First-principles data

crystal & case & functional & remark & result \\
\hline
gaseous TaF5(C2H4) & name: (ethylene)pentafluorotantalum & ωB97M-V without VV10//ωB97X-D3(BJ) & - & dipole moment 2.86 D \\
gaseous Mg(SMe)2 & - & PBE0-D3(BJ) & - & dipole moment 1.61 D; HOMO energy -6.59 eV; calculated HOMO-LUMO gap 5.28 eV; zero-point energy 203.8 kJ/mol; standard entropy at 298 K 398 J/(mol K); harmonic wavenumber of the strongest infrared band 552 cm-1 \\
gaseous SiHMeCl2 & name: dichloro(methyl)silane & ωB97M-V without VV10//ωB97X-D3(BJ) & - & dipole moment 1.97 D \\
gaseous Sn(CH3)Cl3 & - & ωB97X-D3(BJ) & - & dipole moment 3.38 D \\
gaseous CoCp(CO)(N2) & name: carbonyl(cyclopentadienyl)(dinitrogen)cobalt & ωB97M-V without VV10//ωB97X-D3(BJ) & a ground state's spin is unsure & dipole moment 1.45 D \\
gaseous NiF2 & - & PBE0-D3(BJ) & - & dipole moment 0.00 D; HOMO energy -9.65 eV; calculated HOMO-LUMO gap 5.54 eV; zero-point energy 10.2 kJ/mol; standard entropy at 298 K 263 J/(mol K); harmonic wavenumber of the strongest infrared band 821 cm-1 \\
gaseous SnBr4 & name: tin tetrabromide & ωB97M-V without VV10//ωB97X-D3(BJ) & - & dipole moment 0.01 D \\
free pair of neutral cadmium and cesium atoms & for the lowest state found, signed by the polarity of the cesium end & scalar-relativistic r²SCAN & - & dipole moment (1.4 Å apart) 6.27 D; dipole moment (1.5 Å apart) 6.63 D; dipole moment (1.6 Å apart) 6.90 D; dipole moment (1.8 Å apart) 7.24 D; dipole moment (2 Å apart) 7.40 D; dipole moment (2.2 Å apart) 7.51 D \\
an isolated pair of neutral S and Cs atoms & lowest electronic state found, positive if the Cs end is positive & scalar-relativistic r²SCAN & - & dipole moment (1.2 Å apart) 1.01 D; dipole moment (1.3 Å apart) 0.84 D; dipole moment (1.4 Å apart) 1.44 D; dipole moment (1.5 Å apart) 1.98 D; dipole moment (1.6 Å apart) 2.05 D; dipole moment (1.8 Å apart) 1.88 D \\
free pair of neutral titanium and iodine atoms & for the lowest state found, signed by the polarity of the iodine end & scalar-relativistic r²SCAN & - & dipole moment (0.25 Å apart) 1.05 D; dipole moment (0.3 Å apart) 0.87 D; dipole moment (0.35 Å apart) 1.49 D; dipole moment (0.4 Å apart) -1.18 D; dipole moment (0.45 Å apart) -2.21 D; dipole moment (0.5 Å apart) -1.41 D \\
gaseous CH3CH2SiH2SiH3 & - & ωB97X-D3(BJ) & - & dipole moment 1.01 D \\
free pair of neutral strontium and ruthenium atoms & for the lowest state found, signed by the polarity of the ruthenium end & scalar-relativistic r²SCAN & - & dipole moment (1.4 Å apart) -0.32 D; dipole moment (1.5 Å apart) -1.01 D; dipole moment (1.6 Å apart) -1.74 D; dipole moment (1.8 Å apart) -3.16 D; dipole moment (2 Å apart) -4.59 D; dipole moment (2.2 Å apart) -4.88 D \\